Calculated properties

[rev-vdW-DF2] RuH₂(PF₃)₃/Ru(0001) adsorption system (remark: some starts fell apart, so it may be short-lived): shortest bond between an Ru atom of the adsorbate and an Ru atom of the surface = 2.75 angstrom, d(H_ads–Ru_surf), shortest = 1.94 angstrom, d(Ru–P) in the adsorbate = 2.21 angstrom, d_max(F-P) within the adsorbate = 1.58 angstrom, d(Ru–H) in the adsorbate = 1.94 angstrom